Computed values

DD-r2SCAN predicts that Li on Ga's site next to Si on Ga's site in wurtzite GaN in P63mc (in its lowest form at each charge) (remark: not checked against measurements) has a relaxation volume (charge 0) of -3.0 Å³, a slope of the formation energy with tensile biaxial strain in the (001) plane (charge 0) of 35 meV/%, a slope of the formation energy with tensile strain under uniaxial stress along [100] (charge 0, minimum over orientations) of 10 meV/% and a slope of the formation energy with tensile strain under uniaxial stress along [100] (charge 0, maximum over orientations) of 13 meV/%.
DFT (r2SCAN) predicts that the Si(Al)-V(N) complex in wurtzite aluminum nitride (spin state with total moment 1 μB for defect charge +3 and 0 μB for defect charge +2, metastable form of the defect at charge +3) (remark: one charge is never the lowest (negative U); the pair isn't bound at some charges; one charge would lose its carrier to a band; from an extrapolated curve; such barriers missed their lab check, and real ones can be far lower) has a Marcus capture barrier (hole capture at charge +2) of 0.31 eV.
binary-encounter-Bethe (BEB) theory on G0W0 levels//ωB97X-D3(BJ) predicts that gaseous GaMe (name: methylgallium) (remark: not checked against measurements) has an electron energy at the peak of the ionization cross section of 66 eV.
harmonic transition-state theory on optB88-vdW//rev-vdW-DF2 predicts that cleavage of bromine from surface-bound MoBr3, with MoBr2 and Br both staying adsorbed, on Mo5Si3(110) terminated by silicon (remark: the same calculation in rev-vdW-DF2 missed its lab check on barriers) has a log10 of the forward rate constant in s⁻¹ (200 °C) of 7.0, a log10 of the forward rate constant in s⁻¹ (300 °C) of 7.9, a log10 of the forward rate constant in s⁻¹ (400 °C) of 8.6 and a log10 of the backward rate constant in s⁻¹ (300 °C, per site at unit coverages) of 5.4.